## Sr2HfTe4 (Pbam), (0 1 0) face, 19.7 Å slab
TASK results
calculated bandgap: 1.54 eV

## La4SnSe3 (I4/mmm), (100) surface, 6.1 Å film
HSE06 results
calculated bandgap: 0.00 eV

## Ni2SnSb (Pmmn), (0 0 1) face, 13.5 Å slab
HSE06 results
calculated bandgap: 0.00 eV

## ordered CdS0.8Te0.2 (I-4m2), (1 0 0) face, 8.5 Å slab
HSE12 results
calculated bandgap: 2.13 eV
expt.: CdS0.8Te0.2 (alloy): optical gap 2.0 eV (film, direct allowed transition, Tauc plot)

## TiRu3P2 (Pmc21), (0 1 0) face, 20.4 Å slab
LDA results
calculated bandgap: 0.00 eV

## Cs2Cd2SPo2 (C2/m)
HSE06 results
calculated bandgap: 1.71 eV

## K2CaBr4, thin (100)-oriented layer, thickness: approx. 12 Å, indexing: ordered cell, substitution: I for outermost Br
HISS+SOC results
calculated bandgap: 5.15 eV

## RbInPo (Cmcm), (001) surface, 8.3 Å film
HSEsol results
calculated bandgap: 0.97 eV